formula  case  theory  distance from the Ru atom to its nearest neighbour, S (charge +6) [Å]  distance from the Ru atom to its nearest neighbour, S (charge +3) [Å]  distance from the Ru atom to its nearest neighbour, S (charge +2) [Å]  distance from the Ru atom to its nearest neighbour, S (charge -2) [Å]  distance from the Ru atom to its nearest neighbour, S (charge -4) [Å]
stibnite Sb2S3  Ru_i  HSE06  2.17  2.42  2.44  2.30  2.25